DFT (PBEsol) predicts that ordered Mg₀.₅Zn₀.₅Se₀.₅Te₀.₅ in R3m has an elastic constant C44 of 14.34 GPa, a Poisson's ratio (Hill average) of 0.333, a longitudinal speed of sound in a polycrystal of 4.015 km/s, a transverse speed of sound in a polycrystal of 2.008 km/s and an elastic Debye temperature of 222.9 K.